Crystal & Symmetry & Case & Method & Remark & Result & measured \\
\hline
hexagonal TaTiN$_{2}$ & P$\bar{6}$, hexagonal & - & PW91 & - & density of states within about 0.4 eV of the Fermi level 0.362 states/eV per atom & - \\
trigonal In$_{3}$B$_{5}$Sb$_{8}$ & P3m1, trigonal & - & r2SCAN+rVV10 & - & density of states within about 0.4 eV of the Fermi level 0.358 states/eV per atom & - \\
rhombohedral HfZrMo$_{4}$N$_{6}$ & R3, rhombohedral & - & PBE & - & density of states within about 0.4 eV of the Fermi level 0.420 states/eV per atom & - \\
orthorhombic NiFe & Imma, orthorhombic & - & RPBE & - & density of states within about 0.4 eV of the Fermi level 0.846 states/eV per atom; spin polarisation near the Fermi level -52.11 %; largest spin moment on one atom 2.709 μB & Fe0.5Ni0.5 (alloy, Fm-3m): ordered moment = 2.6 μB (for Fe, neutron diffraction and magnetometry) \\
monoclinic HfSeTe & P2$_{1}$/m, monoclinic & - & optB86b-vdW & - & density of states within about 0.4 eV of the Fermi level 0.199 states/eV per atom & - \\
Fe5Si3 & P63/mcm & +2% biaxial strain in the (0001) plane & r2SCAN+rVV10 & - & density of states within about 0.4 eV of the Fermi level 0.700 states/eV per atom; spin polarisation near the Fermi level -60.84 %; largest spin moment on one atom 2.323 μB & unstrained Fe5Si3 (D8_8 (Mn5Si3 type), P63/mcm): ordered moment = 1.55 μB (for Fe, 0 K, 6g site) \\
LaNi3 & R-3m & - & PBEsol & doubtful & density of states within about 0.4 eV of the Fermi level 0.820 states/eV per atom & - \\
orthorhombic TaW$_{3}$Si$_{8}$ & Pmmm, orthorhombic & +3% biaxial strain in the (001) plane & PBEsol & - & density of states within about 0.4 eV of the Fermi level 0.219 states/eV per atom; energy relative to the unstrained cell 34.97 meV/atom; mean in-plane stress, positive in tension 12.93 GPa & - \\
GdSb & I4/mmm & - & PBEsol & - & density of states within about 0.4 eV of the Fermi level 0.341 states/eV per atom; largest spin moment on one atom 6.787 μB & - \\
monoclinic HfWO$_{4}$ & Pc, monoclinic & +0.5% biaxial strain in the (001) plane & LDA & - & density of states within about 0.4 eV of the Fermi level 0.324 states/eV per atom; energy relative to the unstrained cell 0.551 meV/atom; mean in-plane stress, positive in tension 1.696 GPa & - \\
trigonal TiTaAlC & P$\bar{3}$m1, trigonal & P-3m1 order with 0% unlike pairs & PBE & - & density of states within about 0.4 eV of the Fermi level 0.317 states/eV per atom & - \\
orthorhombic Fe$_{2}$PtNi$_{9}$ & Cmmm, orthorhombic & -1.6% uniaxial strain along [100] & PBEsol & - & density of states within about 0.4 eV of the Fermi level 1.101 states/eV per atom; spin polarisation near the Fermi level -48.94 %; largest spin moment on one atom 2.805 μB; energy relative to the unstrained cell 2.557 meV/atom; uniaxial stress, positive in tension -4.668 GPa & - \\